First-principles data

r²SCAN gives La on Al's site in alpha-Al2O3 (R-3c) (net spin 1 μB at charge +1 and 0 μB at charge 0) a ΔQ (+1/0) of 1.14 amu^½ Å and a max. atomic displacement, +1/0 of 0.07 angstrom.